Computed values

Task: estimate the harmonic transition-state theory on optB88-vdW//rev-vdW-DF2 result for the reaction Ru(dmbd)(CO)3* → Ru(dmbd)(CO)2* + CO* on Al/Ru-terminated RuAl(110) (dmbd: 2,3-dimethylbutadiene) (remark: the same calculation in rev-vdW-DF2 missed its lab check on barriers).
Answer: log10 of the forward rate constant in s⁻¹ (200 °C) 12.4, log10 of the forward rate constant in s⁻¹ (300 °C) 12.5, log10 of the forward rate constant in s⁻¹ (400 °C) 12.6, log10 of the backward rate constant in s⁻¹ (300 °C, per site at unit coverages) 0.1 and log10 of the reaction probability per collision from the gas (300 °C) 0.0

Q: What does harmonic transition-state theory on optB88-vdW//rev-vdW-DF2 give for Ir(cyclo[CH$_2$CHCHCHCHCH])(MeCp)(a) → Ir(MeCp)(a) + cyclo[CH$_2$CHCHCHCHCH](a) on the Ir(100) facet (remark: the same calculation in rev-vdW-DF2 missed its lab check on barriers; a bond is so stretched that an adsorbate may be little more than its pieces; an adsorbate's ring lies on the surface, and has nearly left its metal; the barrier may be too low, as DFT didn't follow the whole path)?
A: The log10 of the forward rate constant in s⁻¹ (200 °C) is 8.6, the log10 of the forward rate constant in s⁻¹ (300 °C) is 9.3 and the log10 of the forward rate constant in s⁻¹ (400 °C) is 9.8.

Q: What does harmonic transition-state theory on rev-vdW-DF2 give for NH$_3$(ads) → NH$_2$(ads) + H(ads) on Al/Cu-terminated θ-CuAl$_2$(101) (remark: this method missed its lab check on barriers)?
A: The log10 of the forward rate constant in s⁻¹ (200 °C) is 4.8, the log10 of the forward rate constant in s⁻¹ (300 °C) is 6.2, the log10 of the forward rate constant in s⁻¹ (400 °C) is 7.1, the log10 of the backward rate constant in s⁻¹ (300 °C, per site at unit coverages) is 2.8 and the log10 of the reaction probability per collision from the gas (300 °C) is -2.5.

Q: What does harmonic transition-state theory on r²SCAN+rVV10//rev-vdW-DF2 give for the reaction H2O* → OH* + H* on Rh(111) precovered with 1.9 acac per nm² (1.57 nm² cell, acac: acetylacetonate) (remark: the same calculation in rev-vdW-DF2 missed its lab check on clean surfaces' barriers; the slab's lower magnetic state isn't used)?
A: The log10 of the forward rate constant in s⁻¹ (200 °C) is 3.4, the log10 of the forward rate constant in s⁻¹ (300 °C) is 5.1, the log10 of the forward rate constant in s⁻¹ (400 °C) is 6.3 and the log10 of the backward rate constant in s⁻¹ (300 °C, per site at unit coverages) is 5.8.

Task: estimate the harmonic transition-state theory on rev-vdW-DF2 result for the reaction cyclo[C(CH3)(Si)CHCHCHCH]* → (MeCp)* + Si* on Si-terminated HfSi(210) (axes b < c < a) (remark: this method missed its lab check on barriers; the barrier may be too low, as DFT didn't follow the whole path).
Answer: log10 of the forward rate constant in s⁻¹ (200 °C) 10.3, log10 of the forward rate constant in s⁻¹ (300 °C) 10.8, log10 of the forward rate constant in s⁻¹ (400 °C) 11.2 and log10 of the backward rate constant in s⁻¹ (300 °C, per site at unit coverages) 2.7

Task: estimate the harmonic transition-state theory on RPBE//rev-vdW-DF2 result for the reaction RuCp2* → Ru(cyclo[CCHCHCHCH])(Cp)* + H* on Ru(10-15) precovered with 8.9 O per nm² (1.69 nm² cell) (remark: the layer rearranges into a higher form than its reference, and a lower one may exist; an adsorbate's ring lies on the surface, and has nearly left its metal; the layer has a lower arrangement that the search missed; the search may have missed a lower arrangement of the layer; may be too fast, as any rise to the separated fragments isn't counted; the reactant is unbound in this method, so this means little).
Answer: log10 of the forward rate constant in s⁻¹ (200 °C) 5.7, log10 of the forward rate constant in s⁻¹ (300 °C) 7.2 and log10 of the forward rate constant in s⁻¹ (400 °C) 8.3

Q: What does harmonic transition-state theory on rev-vdW-DF2 give for the reaction NiH(tmeda)Cl* + H* → Ni(tmeda)Cl* + H2* on Al-terminated Ni2Al3(10-11) (tmeda: tetramethylethylenediamine) (remark: this method missed its lab check on barriers)?
A: The log10 of the forward rate constant in s⁻¹ (200 °C, per site at unit coverages) is -0.8, the log10 of the forward rate constant in s⁻¹ (300 °C, per site at unit coverages) is 1.7, the log10 of the forward rate constant in s⁻¹ (400 °C, per site at unit coverages) is 3.5 and the log10 of the backward rate constant in s⁻¹ (300 °C, per site at unit coverages) is 4.8.

Q: What does harmonic transition-state theory on r²SCAN+rVV10//rev-vdW-DF2 give for the reaction NiCp2* → Ni(cyclo[CCHCHCHCH])(Cp)* + H* on Ni/Si-terminated NiSi(111) precovered with 7.8 Ni per nm² (1.54 nm² cell) (remark: the same calculation in rev-vdW-DF2 missed its lab check on clean surfaces' barriers; an adsorbate's ring lies on the surface, and has nearly left its metal; the barrier may be far too high, as the path may not begin at the reactant's lowest pose; may be too fast, as any rise to the separated fragments isn't counted)?
A: The log10 of the forward rate constant in s⁻¹ (200 °C) is 0.1, the log10 of the forward rate constant in s⁻¹ (300 °C) is 2.5 and the log10 of the forward rate constant in s⁻¹ (400 °C) is 4.2.

Task: estimate the harmonic transition-state theory on optB88-vdW//rev-vdW-DF2 result for the surface reaction SiHCl$_3$* → SiCl$_3$* + H* on silicon-terminated tetragonal WSi$_2$(112) precovered with 4.0 N(CH$_3$)$_2$/nm² (1.24 nm² cell) (remark: the same calculation in rev-vdW-DF2 missed its lab check on clean surfaces' barriers; the barrier may be too low, as DFT didn't follow the whole path; may be too fast, as any rise to the separated fragments isn't counted).
Answer: log10 of the forward rate constant in s⁻¹ (200 °C) 4.6, log10 of the forward rate constant in s⁻¹ (300 °C) 6.0, log10 of the forward rate constant in s⁻¹ (400 °C) 7.0 and log10 of the reaction probability per collision from the gas (300 °C, if the layer doesn't block it) -5.8

Q: What does harmonic transition-state theory on r²SCAN+rVV10//rev-vdW-DF2 give for surface decomposition of CH$_3$Cl* to CH$_3$* + Cl* on the Si termination of Mo$_5$Si$_3$(110) (remark: the same calculation in rev-vdW-DF2 missed its lab check on barriers)?
A: The log10 of the forward rate constant in s⁻¹ (200 °C) is 11.1, the log10 of the forward rate constant in s⁻¹ (300 °C) is 11.6, the log10 of the forward rate constant in s⁻¹ (400 °C) is 12.0, the log10 of the backward rate constant in s⁻¹ (300 °C, per site at unit coverages) is -5.6 and the log10 of the reaction probability per collision from the gas (300 °C) is -0.2.

Task: estimate the harmonic transition-state theory on rev-vdW-DF2 result for the reaction Mo((CH3)3CN)2Cl2* + Si* → Mo((CH3)3CN)2Cl* + SiCl* on Mo(110) precovered with 11.4 Si per nm² (1.75 nm² cell) (remark: this method missed its lab check on clean surfaces' barriers; the surface itself rearranges; an adsorbed state may be short-lived; may be too fast, as any rise to the separated fragments isn't counted).
Answer: log10 of the forward rate constant in s⁻¹ (200 °C, per site at unit coverages) 7.4, log10 of the forward rate constant in s⁻¹ (300 °C, per site at unit coverages) 8.3 and log10 of the forward rate constant in s⁻¹ (400 °C, per site at unit coverages) 9.0

Task: estimate the harmonic transition-state theory on r²SCAN+rVV10//rev-vdW-DF2 result for the reaction Ni(dmap)2* → Ni(dmap)* + dmap* on Al/Ni-terminated NiAl(110) precovered with 12.2 Al per nm² (1.64 nm² cell, dmap: 1-dimethylamino-2-propoxide) (remark: the same calculation in rev-vdW-DF2 missed its lab check on clean surfaces' barriers; the saddle is mainly another motion than the bond's breaking; may be too fast, as any rise to the separated fragments isn't counted; DFT didn't follow the whole path; further bonds break past the saddle).
Answer: log10 of the forward rate constant in s⁻¹ (200 °C) 11.5, log10 of the forward rate constant in s⁻¹ (300 °C) 11.8, log10 of the forward rate constant in s⁻¹ (400 °C) 11.9 and log10 of the reaction probability per collision from the gas (300 °C) 0.0

Task: estimate the harmonic transition-state theory on rev-vdW-DF2 result for the reaction Co(acac)2* → Co(CH3C(O)CC(CH3)O)(acac)* + H* on Co/Si-terminated CoSi2(110) (acac: acetylacetonate) (remark: this method missed its lab check on barriers).
Answer: log10 of the forward rate constant in s⁻¹ (200 °C) 2.1, log10 of the forward rate constant in s⁻¹ (300 °C) 4.2, log10 of the forward rate constant in s⁻¹ (400 °C) 5.6, log10 of the backward rate constant in s⁻¹ (300 °C, per site at unit coverages) 7.3 and log10 of the reaction probability per collision from the gas (300 °C) 0.0

Task: estimate the harmonic transition-state theory on RPBE//rev-vdW-DF2 result for NiCl$_2$* → NiCl* + Cl* on Ni-precovered, Si-terminated NiSi$_2$(111) (15.6 Ni/nm²) (1.15 nm² cell).
Answer: log10 of the forward rate constant in s⁻¹ (200 °C) 7.2, log10 of the forward rate constant in s⁻¹ (300 °C) 8.1, log10 of the forward rate constant in s⁻¹ (400 °C) 8.8, log10 of the backward rate constant in s⁻¹ (300 °C, per site at unit coverages) 10.7 and log10 of the reaction probability per collision from the gas (300 °C) 0.0

Task: estimate the harmonic transition-state theory on r²SCAN+rVV10//rev-vdW-DF2 result for splitting of CH$_3$NH$_2$* into co-products CH$_3$* and NH$_2$* on the (111) face of platinum (remark: the same calculation in rev-vdW-DF2 missed its lab check on barriers).
Answer: log10 of the forward rate constant in s⁻¹ (200 °C) -10.3, log10 of the forward rate constant in s⁻¹ (300 °C) -6.3, log10 of the forward rate constant in s⁻¹ (400 °C) -3.4, log10 of the backward rate constant in s⁻¹ (300 °C, per site at unit coverages) -4.8 and log10 of the reaction probability per collision from the gas (300 °C) -9.4

Q: What does harmonic transition-state theory on RPBE//rev-vdW-DF2 give for the bond scission of adsorbed BBr$_2$ that gives BBr* and Br* on tungsten (110)?
A: The log10 of the forward rate constant in s⁻¹ (200 °C) is 12.2, the log10 of the forward rate constant in s⁻¹ (300 °C) is 12.2, the log10 of the forward rate constant in s⁻¹ (400 °C) is 12.2 and the log10 of the backward rate constant in s⁻¹ (300 °C, per site at unit coverages) is 1.0.

Q: What does harmonic transition-state theory on r²SCAN+rVV10//rev-vdW-DF2 give for the reaction AlCpI2* → AlI2* + (Cp)* on Al-terminated D023-ZrAl3(110) (remark: the same calculation in rev-vdW-DF2 missed its lab check on barriers)?
A: The log10 of the forward rate constant in s⁻¹ (200 °C) is 8.1, the log10 of the forward rate constant in s⁻¹ (300 °C) is 8.9, the log10 of the forward rate constant in s⁻¹ (400 °C) is 9.4, the log10 of the backward rate constant in s⁻¹ (300 °C, per site at unit coverages) is 7.3 and the log10 of the reaction probability per collision from the gas (300 °C) is 0.0.

Q: What does harmonic transition-state theory on optB88-vdW//rev-vdW-DF2 give for the reaction Si2Cl6* → 2 SiCl3* on Co/Si-terminated CoSi(100) precovered with 2.6 Me-amd per nm² (1.56 nm² cell, Me-amd: N,N'-dimethylacetamidinate) (remark: the same calculation in rev-vdW-DF2 missed its lab check on clean surfaces' barriers; the barrier may be too high, as the path starts above the reactants' lowest state; the barrier may be too low, as DFT didn't follow the whole path; may be too fast, as any rise to the separated fragments isn't counted)?
A: The log10 of the forward rate constant in s⁻¹ (200 °C) is 0.5, the log10 of the forward rate constant in s⁻¹ (300 °C) is 2.8, the log10 of the forward rate constant in s⁻¹ (400 °C) is 4.5 and the log10 of the reaction probability per collision from the gas (300 °C, if the layer doesn't block it) is -2.8.

Task: estimate the harmonic transition-state theory on RPBE//rev-vdW-DF2 result for TaNI$_3$* dissociation into TaI$_3$* and N* on the N-terminated ε-TaN(10-11) surface.
Answer: log10 of the forward rate constant in s⁻¹ (200 °C) -15.4, log10 of the forward rate constant in s⁻¹ (300 °C) -10.5, log10 of the forward rate constant in s⁻¹ (400 °C) -7.0 and log10 of the backward rate constant in s⁻¹ (300 °C, per site at unit coverages) -3.2